* AuIn18Sb5S36 [Pm]: HSEsol mean atomic volume 23.0 A^3/atom
* Hf12O23 [P1]: DFT-r2SCAN mean atomic volume 11.4 A^3/atom